LaSc3I4Br4 (Cm, #8)
functional: r²SCAN+D3(BJ)-ATM
D(E) averaged from about 0.4 eV below to about 0.4 eV above EF: 0.752 states/eV per atom